Crystal	Space group	Functional	ρ_calc [g/cm^3]	Energy above the lowest-energy combination of other phases [meV/atom]	measured
LaCuOS	P4/nmm	r²SCAN	6.12	-18	density = 6.14 g/cm³ (measured density)